Calculated properties

Al2In2AsSb3 in No. 25, Mg on the In site (next to 2 As and 2 Sb), 1 in 8
functional: r²SCAN
calculated largest energy gap near the Fermi level: 0.609 eV
calculated HOMO-LUMO gap: 0.000 eV